Computed values

GFN1-xTB (tight binding) predicts that Nb2Mo3Se10 in Cm (ε_biax = -3.6% in the (001) plane) (remark: doubtful: it relaxed to a cell whose proportions differ from the given one's by over 8%) has a cell volume per atom of 17.7 A^3/atom.
DFT (r2SCAN) gives Gd2CN2O2 in P-3m1 (ε_biax = +1.5% in the (0001) plane) (remark: doubtful: the result may have an error that comes from the set-up or the analysis) a conduction-band effective mass of 1.02 m_0.